First-principles data

We ran DFT-HSE06 on Hf3O3N2 (Cmcm) and found that its calculated least direct gap is 4.74 eV and its calculated band gap with spin-orbit coupling is 4.57 eV.
We ran DFT-HSE06 on CaNb3O6 (Immm) and found that its calculated least direct gap is 0.49 eV.
When Tl2SnSe5 (I4/mcm) is calculated with DFT-HSE06, the calculated least direct gap is 0.93 eV and the calculated band gap with spin-orbit coupling is 0.86 eV.
Experiment gives PbCuAsS3 (Pmn21) a band gap of 1.31 eV (orthorhombic). When seligmannite PbCuAsS3 is calculated with DFT-HSE06, the calculated least direct gap is 1.70 eV and the calculated band gap with spin-orbit coupling is 1.25 eV.